gaseous LaMeCl2, name: dichloro(methyl)lanthanum
functional: ωB97M-V//ωB97X-D3(BJ)
C 2p character of the orbital vacated on vertical ionization: 69 %
La 5d character of the orbital vacated on vertical ionization: 11 %
C 2s character of the orbital vacated on vertical ionization: 4 %
√⟨r²⟩ of the orbital emptied upon vertical ionization: 1.6 Å

V-doped monoclinic Hf0.5Zr0.5O2 (P21/c) with 12.5% of cation sites doped and charge-compensating cation vacancies on 3.12% of cation sites, σ = 0, single SQS configuration, Zr14Hf13V4O64
functional: GGA-PBEsol
remark: not checked against measurements
shortest lattice parameter of the pseudocubic cell: 5.074 Å
bpc (apc ≤ bpc ≤ cpc): 5.134 Å
longest pseudocubic axis: 5.320 Å

reaction Al(dmap)I2* → Al(dmap)I* + I* on Al/Ni-terminated NiAl(110), dmap: 1-dimethylamino-2-propoxide
functional: harmonic transition-state theory on RPBE//rev-vdW-DF2
remark: a bond is so stretched that an adsorbate may be little more than its pieces; the barrier may be far too high, as the path may not begin at the reactant's lowest pose; the path may not begin at the reactant's pose; no saddle was found on the path; the reactant is unbound in this method, so this means little
log10(kf/s⁻¹) at 200 °C: 11.9
log10(kf/s⁻¹) at 300 °C: 12.2
log10(kf/s⁻¹) at 400 °C: 12.4

RP-type layered perovskite Sr2ZrO4, Pbca (No. 61), (001) film strained biaxially by -2%, axes of the Ruddlesden-Popper aristotype cell, a ≤ b
functional: r2SCAN+rVV10
remark: this method missed its lab check; r2SCAN+rVV10 missed a lab check of how strain shifts anatase's soft mode
a-axis soft-mode frequency: 85 cm-1
frequency of the b-polarised soft phonon: 85 cm-1
frequency of the c-polarised soft phonon: 190 cm-1
relative weight of the soft mode in the phonon part of the permittivity (E ∥ a): 0.16
Δε_soft/ε_ion along b: 0.16
relative contribution of the soft mode to the lattice dielectric constant along c: 0.20

bare a-HfO2, full inhibitor layer of aniline (bound by aniline → C6H6N* + H*), A = 1.19 nm², θ = 1.7 molecules nm⁻²
functional: r2SCAN+rVV10
remark: this method missed its lab check on layers' densities and losses; one patch of a glass that a learned potential made
mean ΔE_rxn per molecule: -2.05 eV
re-adsorption reaction energy of the least strongly bound molecule: -2.35 eV

fluorinated β-Ga2O3(010) with 11.6 F/nm², reaction Ga(CH3)3* → Ga vacancy + Ga(CH3)3(g) at a top Ga atom (originally bonded to 3 F and 2 O), periodic surface cell, 1.37 nm² in area
functional: HSE06-D3(BJ)//r2SCAN+rVV10
remark: not checked against measurements; a state may be metastable; the surface is metastable, as it has a lower form
E_des of the etch product: 2.56 eV

added Zn atom in a-CaMgSi2O6, charge +1, Fermi level at the gap centre, ⟨lowest-energy site⟩ averaged over the simulation cells
functional: r²SCAN
remark: not checked against measurements; a learned potential made the glass
heat of solution relative to bulk Zn: 1.53 eV
solution energy with a gas-phase Zn atom as reference: 0.05 eV

O(2×2)/Ru(0001) surface with hcp-site O at 1/4 ML coverage, surface O atom (bonded to 3 Ru, and to Si of the adsorbate; 0.1 Å above the adsorbate-free surface's top heavy atom) beside intact adsorbed SiH2I2, coverage = 0.99/nm2
functional: PBEsol ΔSCF on r2SCAN+rVV10 geometries
remark: its lab check passed, but had no case like this; at best metastable, as a reacted form is lower
BE(O 1s) relative to the Fermi edge with single-line experimental calibration: 531.06 eV